Calculations on an In atom (neighbours O at 2.15, 2.16, 2.25, 2.34 and 2.42 Å; H at 1.79 Å; nearest metal Zn at 3.06 Å; 1.79 Å from the defect) at an O vacancy holding one H (charge -1; as H on metal; the missing O was bonded to 1 In, 1 Ga and 1 Zn; nearest metals In at 1.8 Å, Zn at 1.9 Å, Ga at 2.1 Å, In at 2.7 Å and In at 3.5 Å) in InGaZnO$_{4}$ (amorphous) with HSE06 ΔSCF on r²SCAN geometries (remark: not checked against measurements; a learned potential made the glass; it may ionize in a larger cell; metals trap two of the electrons, and in HSE06 such forms are almost never as stable as charge +1; without the cell's charged background, about 0.2 eV higher per unit of positive charge) yield an In 3d core-level binding energy shift relative to the In average in the defect-free film of -0.32 eV.
With r²SCAN ΔSCF, we obtain for an In atom (with a share of the trapped electrons; neighbours O at 2.07, 2.12, 2.32 and 2.51 Å; nearest metal In at 2.74 Å; 2.64 Å from the defect) at interstitial H (charge -1; as a hydroxyl; nearest metals In at 2.6 Å, Ga at 2.7 Å, In at 2.8 Å, In at 2.9 Å and In at 2.9 Å) in amorphous phase of In-Ga-Zn-O with 2:2:1 cation stoichiometry (remark: not checked against measurements; a learned potential made the glass; the structure isn't a minimum in HSE06; metals trap two of the electrons, and in HSE06 such forms are almost never as stable as charge +1; includes a lasting rearrangement of the glass; without the cell's charged background, about 0.2 eV higher per unit of positive charge) an In 3d core-level binding energy shift relative to the In average in the defect-free film of -0.55 eV.
Calculations on an In atom (with a share of the trapped electrons; neighbours O at 2.13, 2.31, 2.35 and 2.35 Å; nearest metal Zn at 2.99 Å; 1.78 Å from the defect) at an O vacancy (charge 0; the missing O was bonded to 3 In and 1 Zn; nearest metals In at 1.8 Å, Zn at 1.8 Å, In at 2.5 Å, In at 3.1 Å and Zn at 3.6 Å) in amorphous phase of In-Ga-Zn-O with 4:2:3 cation stoichiometry with r²SCAN ΔSCF (remark: not checked against measurements; a learned potential made the glass) yield an In 3d core-level binding energy shift relative to the In average in the defect-free film of -0.21 eV.
Calculations on an In atom (with a share of the trapped electrons; neighbours O at 2.32, 2.38 and 2.38 Å; nearest metal In at 3.21 Å; 2.25 Å from the defect) at an O vacancy holding one H (charge -1; as H on metal; the missing O was bonded to 2 In and 1 Ga; nearest metals Ga at 1.8 Å, In at 2.2 Å, In at 2.2 Å, Ga at 3.4 Å and In at 3.5 Å) in amorphous In-Ga-Zn oxide (In:Ga:Zn = 2:3:1) with LAK ΔSCF on r²SCAN geometries (remark: not checked against measurements; a learned potential made the glass; it may ionize in a larger cell; metals trap two of the electrons, and in HSE06 such forms are almost never as stable as charge +1; includes a lasting rearrangement of the glass; without the cell's charged background, about 0.2 eV higher per unit of positive charge) yield an In 3d core-level binding energy shift relative to the In average in the defect-free film of -0.69 eV.
Calculations on an In atom (neighbours O at 2.12, 2.14, 2.17, 2.27, 2.33 and 2.41 Å; nearest metal Zn at 3.02 Å) in amorphous phase of In-Ga-Zn-O with 5:1:6 cation stoichiometry (quenched, defect-free, sample ID 4) with HSE06 ΔSCF on r²SCAN geometries (remark: not checked against measurements; a learned potential made the glass) yield an In 3d core-level binding energy shift relative to the In average in the defect-free film of 0.04 eV.
Calculations on an In atom (neighbours O at 2.07, 2.09, 2.12, 2.18 and 2.22 Å; nearest metal Zn at 3.30 Å; 2.28 Å from the defect) at an O vacancy (charge +2; the missing O was bonded to 3 In and 1 Zn; nearest metals Zn at 2.1 Å, In at 2.2 Å, In at 2.3 Å, In at 2.3 Å and Ga at 3.4 Å) in amorphous phase of In-Ga-Zn-O with 10:1:1 cation stoichiometry with LAK ΔSCF on r²SCAN geometries (remark: not checked against measurements; a learned potential made the glass; without the cell's charged background, about 0.2 eV higher per unit of positive charge) yield an In 3d core-level binding energy shift relative to the In average in the defect-free film of 0.25 eV.
Calculations on an In atom (with a share of the trapped electrons; neighbours O at 2.13, 2.14, 2.15, 2.24 and 2.49 Å; nearest metal Ga at 2.92 Å; 2.0 Å from the defect) at an O vacancy (charge 0; the missing O was bonded to 2 In and 2 Ga; nearest metals In at 2.0 Å, In at 2.0 Å, Ga at 2.1 Å, Ga at 2.5 Å and Ga at 3.1 Å) in amorphous In-Ga mixed oxide with a molar In-to-Ga ratio of 1:5 with LAK ΔSCF on r²SCAN geometries (remark: not checked against measurements; a learned potential made the glass) yield an In 3d core-level binding energy shift relative to the In average in the defect-free film of -0.71 eV.
Calculations on an In atom (with a share of the trapped electrons; neighbours O at 2.16, 2.22, 2.25, 2.27 and 2.61 Å; nearest metal In at 2.73 Å; 5.83 Å from the defect) at an O vacancy holding one H (charge -1; as H on metal; the missing O was bonded to 3 In and 1 Zn; nearest metals Zn at 1.6 Å, In at 2.1 Å, In at 2.2 Å, In at 3.6 Å and In at 3.7 Å) in amorphous phase of In-Ga-Zn-O with 4:1:1 cation stoichiometry with HSE06 ΔSCF on r²SCAN geometries (remark: not checked against measurements; a learned potential made the glass; it may ionize in a larger cell; metals trap two of the electrons, and in HSE06 such forms are almost never as stable as charge +1; includes a lasting rearrangement of the glass; without the cell's charged background, about 0.2 eV higher per unit of positive charge) yield an In 3d core-level binding energy shift relative to the In average in the defect-free film of -0.23 eV.
With r²SCAN ΔSCF, we obtain for an In atom (with a share of the trapped electrons; neighbours O at 2.14, 2.16, 2.30, 2.31 and 2.38 Å; nearest metal In at 3.02 Å; 3.11 Å from the defect) at interstitial H (charge -1; as a hydroxyl; nearest metals Ga at 2.4 Å, Ga at 2.4 Å, Ga at 2.6 Å, In at 2.9 Å and In at 3.1 Å) in amorphous In-Ga mixed oxide with a molar In-to-Ga ratio of 1:1 (remark: not checked against measurements; a learned potential made the glass; it may ionize in a larger cell; metals trap two of the electrons, and in HSE06 such forms are almost never as stable as charge +1; includes a lasting rearrangement of the glass; without the cell's charged background, about 0.2 eV higher per unit of positive charge) an In 3d core-level binding energy shift relative to the In average in the defect-free film of -0.08 eV.
Calculations on an In atom (bonded to 1 O at 2.25 Å and 3 As at 2.59 to 2.65 Å; bonded to the added O; 5.5 Å into the In0.5Ga0.5As from the interface) at O on As's site with added H (charge 0; 4.4 Å into the In0.5Ga0.5As from the interface) in a stack of As-terminated In$_{0.5}$Ga$_{0.5}$As(001) capped with Al$_{2}$O$_{3}$ with HSE06 ΔSCF (remark: atoms' shifts narrowly missed their lab check; one small model of the interface; the alloy is an ordered stand-in) yield a ΔBE (In 3d, same atom, with defect minus without) of 0.33 eV.
With LAK ΔSCF on r²SCAN geometries, we obtain for an In atom (neighbours O at 2.08, 2.09, 2.12, 2.20 and 2.46 Å; nearest metal In at 3.26 Å; 3.09 Å from the defect) at interstitial H (charge +1; as a hydroxyl; nearest metals In at 2.9 Å, In at 2.9 Å, In at 2.9 Å, In at 3.1 Å and In at 3.1 Å) in In$_{2}$O$_{3}$ (amorphous) (remark: not checked against measurements; a learned potential made the glass; without the cell's charged background, about 0.2 eV higher per unit of positive charge) an In 3d core-level binding energy shift relative to the In average in the defect-free film of 0.27 eV.
With HSE06 ΔSCF on r²SCAN geometries, we obtain for an In atom (neighbours O at 2.07, 2.08, 2.12 and 2.15 Å; nearest metal Zn at 3.04 Å; 2.39 Å from the defect) at an O vacancy (charge +2; the missing O was bonded to 2 In and 1 Zn; nearest metals Zn at 2.0 Å, In at 2.4 Å, In at 2.5 Å, In at 3.4 Å and In at 3.5 Å) in amorphous phase of In-Ga-Zn-O with 5:1:3 cation stoichiometry (remark: not checked against measurements; a learned potential made the glass; without the cell's charged background, about 0.2 eV higher per unit of positive charge) an In 3d core-level binding energy shift relative to the In average in the defect-free film of 0.84 eV.